Boltzmann equation in r2SCAN+U, with Al's mass set to 96 predicts that Al2WO6 (P4_2/mnm, No. 136) (temperature: 300, mass of: Al, mass: 96.0) has a share of the lattice thermal conductivity that is tunnelling between modes at 300 K by the Boltzmann equation in r2SCAN+U, with one element's mass changed of 4.00 %, a share of the heat-carrying phonons' scattering that is by four-phonon collisions at 300 K by the Boltzmann equation in r2SCAN+U, with one element's mass changed of 4.0 %, a free path beyond which half of the heat is carried at 300 K by the Boltzmann equation in r2SCAN+U, with one element's mass changed of 51.2 nm, a lattice thermal conductivity along a at 300 K by the Boltzmann equation in r2SCAN+U, with one element's mass changed of 14.75 W/(m K), a lattice thermal conductivity along b at 300 K by the Boltzmann equation in r2SCAN+U, with one element's mass changed of 14.75 W/(m K) and a lattice thermal conductivity along c at 300 K by the Boltzmann equation in r2SCAN+U, with one element's mass changed of 14.98 W/(m K).
r2SCAN meta-GGA gives SrN2 (I4/mmm) a mean linear thermal expansion at 300 K in the full quasi-harmonic approximation by r2SCAN of 19.7 10⁻⁶/K, a share of the positive part of the expansion at 300 K that modes with a negative Grüneisen parameter cancel, by r2SCAN of 0.00 % and a product of Young's modulus and the square of r2SCAN's mean linear expansion at 300 K of 31.2 J/(m³ K²).
r2SCAN+DMFT at 600 K with a fixed double counting predicts that CrMnSi4 (Cmmm, No. 65) (double counting: fixed, bands: r2scan, kelvin: 600) (remark: with mostly assumed scattering) has a paramagnet's electronic thermal conductivity at 600 K by DMFT of 11.3 W/(m K).
an independent-particle absorption spectrum (r2SCAN, shifted to G0W0's gap) predicts that Mg6NbO8 (Cmme, No. 67) (gap: G0W0, wavelength: 589, thickness: 500) has a calculated height of the onset of absorption above the band gap of 1.85 eV, a refractive index at 589 nm of 1.92 and a birefringence at 589 nm of 0.335.